DFT (LDA) predicts that 2H-WSe₂ (space group P6₃/mmc) (+2.25% shear deformation between [1-100] and [11-20]) has a softest optical mode frequency at q = 0 (negative if unstable) of 25.01 cm⁻¹.
PET-OMat-S (machine-learned potential) predicts that CuCd₂AlSe₄ (space group I-42m) has an enthalpy of formation of -0.6 eV atom⁻¹.